Computed values

## OsThSb3 [No. 57]
DFT-r2SCAN results
heat of formation: -0.49 eV atom⁻¹

## LiAlGe5 [C2]
r2SCAN+rVV10 results
computed VBM–CBM gap: 0.60 eV

## Al2ZnNi4Ge [No. 139]
DFT-r2SCAN results
modulus of rigidity: 61 GPa
modulus of elasticity: 164 GPa

## SnAg4 [No. 166]
vdW-DF-cx results
volume: 18.5 A^3/atom

## Pb7Bi4Se13 [C2/m]
AMSET without the carriers' screening of phonons (r2SCAN's bands fitted to HSE06's, with spin-orbit coupling) results
μe (AMSET, 600 K): 73 cm² V⁻¹ s⁻¹
AMSET power factor at 600 K and optimal electron doping: 3.3 μW/(cm K²)
AMSET-predicted Seebeck coefficient α at 600 K for 10¹⁹ cm⁻³ electron doping: -177 μV/K
peak n-type ZT at 600 K with an assumed lattice thermal conductivity: 0.17
electron drift mobility along the second-best axis at T = 600 K from AMSET: 73 cm² V⁻¹ s⁻¹
polar optical phonon scattering rate of electrons in the pure crystal at 600 K: 118.8 per ps

## NaScTi2O6 [R-3], gap: HSE06, wavelength: 589, thickness: 500
DFT-r2SCAN results
computed EP at the smallest direct gap: 0.00 eV

## gallium nitride [No. 136]
DFT-r2SCAN results
ion-clamped dielectric constant (r²SCAN): 5.28
experiment: GaN (wurtzite, P63mc): electronic permittivity = 5.35 (high-frequency)

## Nb2CdTl4O8 [No. 5]
r2SCAN with independent particles and HSE06's gap, at 589 nm results
optical birefringence at λ = 589 nm (provided ħω is below the direct bandgap): 0.142
sub-direct-gap refractive index n(589 nm): 2.16